Computed values

NaAg3Br3I (Cm) by DFT-PBEsol => longitudinal speed of sound in a polycrystal 2.104 km/s, transverse speed of sound in a polycrystal 0.856 km/s, elastic Debye temperature 91.69 K
CsSrF3 (cesium strontium trifluoride) (R3c), at the lattice parameters of CsBaF3 by DFT-r2SCAN => calculated band gap 6.49 eV
ordered InP0.6As0.4 (Imm2) by GFN1-xTB (tight binding) => volume 27.1 Å³/atom
LiCuH (P4/mmm) by PET-OMat-S (machine-learned potential) (remark: doubtful: it relaxed to a cell whose proportions differ from the given one's by over 8%) => elastic constant C44 51.33 GPa, Poisson's ratio (Hill average) 0.308, longitudinal speed of sound in a polycrystal 4.993 km/s, transverse speed of sound in a polycrystal 2.628 km/s, elastic Debye temperature 417.5 K
ordered Sr0.75Ca0.25F2 (I4/mmm) by SevenNet-0 (machine-learned potential) => volume 16.1 Å³/atom
ordered Zr0.5Ti0.5Te2 (P2/m), -1.2% (100) biaxial strain by r2SCAN+D3(BJ) => energy relative to the unstrained cell 2.668 meV/atom, mean in-plane stress, positive in tension -1.170 GPa
GaAlN2 (R-3m), +2.25% uniaxial strain along [0001], other dimensions held by DFT-PBEsol => calculated band gap 1.68 eV
ordered Mg0.5Zn0.5O (P-3m1), external pressure of 10 GPa by DFT-r2SCAN => change in volume -4.879 %